Calculated properties

| Formula | Symmetry | Theory | Charge-current spin polarization Pj (majority spin positive) [%] | ωp,min over all directions [eV] | Plasma frequency maximized over polarization directions [eV] | Resistivity scaling figure of merit ρ0 × λ [10⁻¹⁶ Ω m²] | ρ0λ along the optimal transport axis [10⁻¹⁶ Ω m²] | ρλ along the worst axis [10⁻¹⁶ Ω m²] |
|---|---|---|---|---|---|---|---|---|
| CrRu3 | P63/mmc | DFT-r2SCAN | 21 | 4.64 | 5.70 | 9.3 | 6.9 | 11.4 |
| Ru3Rh | P63/mmc | DFT-r2SCAN | 0.00 | 7.22 | 8.04 | 5.4 | 4.5 | 6.0 |
| Sc5Ga2Sb2 | Cmce | DFT-r2SCAN | 68 | 0.82 | 1.44 | 65.9 | 46.3 | 130.5 |
| Au2Cd3In | P3m1 | DFT-r2SCAN | 0.00 | 7.03 | 8.33 | 10.6 | 9.6 | 13.0 |
| Ti4Os5Al | P4/mmm | DFT-r2SCAN | 0.00 | 3.04 | 4.85 | 19.2 | 15.9 | 32.1 |
| Cu3Sb | Fm-3m | DFT-r2SCAN | 0.00 | 4.79 | 4.79 | 16.7 | 16.7 | 16.7 |